Simulation summary

- diffusion of the pair of substitutional C and a vacancy on N sites along the Σ5 (210)[001] symmetric tilt grain boundary in rock-salt TiN: DFT (r2SCAN) (remark: not checked against measurements) energy change on moving the defect from bulk TiN to the boundary (negative if energetically favourable) -0.05 eV